formula  space group  system  theory  remark  result
Ga2SbBi  No. 160  at the lattice parameters of Al2SbBi  HSE06  -  calculated E_gap 0.0 eV
tetragonal BaTiO3  P4mm  +2% biaxial strain in the (110) plane, other dimensions held  BLYP  doubtful: it relaxed to a cell whose proportions differ from the given one's by over 8%  E_strained − E_unstrained 6.874 meV atom⁻¹; average in-plane normal stress (+ tensile, − compressive) 3.931 GPa